{"compound": "Mn₄Rh₈Ga₃Ge", "space_group": "R-3m", "method": "r2SCAN", "Vzz at the Ge nucleus [×10²¹ V/m²]": -0.72, "asymmetry parameter η of the Ge EFG tensor": 0.00, "magnitude of e²qQ/h at the Ge site [MHz]": 3.39, "position of the highest-frequency peak in the germanium NQR spectrum [MHz]": 0.565}